Computed values

Mn3Si (Fm-3m) by r2SCAN meta-GGA (remark: doubtful: the run may have ended in a false, metastable or unconverged electronic or spin state) -> formation energy -0.13 eV/atom; vs expt.: formation enthalpy -25.6 kcal/mol (298 K)
Zr$_3$Nb$_3$Ir$_2$ (R32, no. 155) by r2SCAN+rVV10 (remark: doubtful: it includes the strain energy of another functional's geometry) -> formation energy -0.48 eV/atom
ordered Hf$_{0.5}$Zr$_{0.5}$Cu$_2$ (F$\bar{4}$3m, no. 216) by TM -> formation energy -0.06 eV/atom
ordered Cd$_{0.2}$Hg$_{0.8}$Te (Imm2, no. 44) by BLYP (remark: doubtful: it includes the strain energy of another functional's geometry) -> formation energy -0.24 eV/atom